[HSE03] Nb4SiBi2, (100) thin film, about 10 Å thick, orientation given in the ordered crystal's axes, with vanadium in place of the outermost niobium (remark: doubtful): work function = 4.64 eV
[GGA-PBEsol] Sc2PtSn(110) surface [P4/mmm], 4.6 Å thick layer: work function = 3.78 eV